Simulation summary

ZrCo2Ga3 in P6/mmm by r2SCAN → Ga 4p PDOS per atom integrated over occupied states 2.4, normalized first moment of the occupied Ga 4p projected density of states about EF -4.19 eV
C12H9ClMnN8 in P-1 by r²SCAN+rVV10 → Mn 3d PDOS per atom integrated over occupied states 5.2, normalized first moment of the occupied Mn 3d projected density of states about the VBM -2.07 eV, C 2p PDOS per atom integrated over occupied states 2.6, normalized first moment of the occupied C 2p projected density of states about the VBM -5.96 eV, N 2p PDOS per atom integrated over occupied states 3.3, normalized first moment of the occupied N 2p projected density of states about the VBM -5.49 eV
Sc8AgTe3 in Pm by r2SCAN → Te 5p PDOS per atom integrated over occupied states 4.6, normalized first moment of the occupied Te 5p projected density of states about EF -4.41 eV
Y7AuSe5 in Cmcm by r²SCAN+rVV10 → Y 4d PDOS per atom integrated over occupied states 2.2, normalized first moment of the occupied Y 4d projected density of states about EF -3.10 eV, Au 5d PDOS per atom integrated over occupied states 9.5, normalized first moment of the occupied Au 5d projected density of states about EF -5.00 eV, Se 4p PDOS per atom integrated over occupied states 4.6, normalized first moment of the occupied Se 4p projected density of states about EF -5.17 eV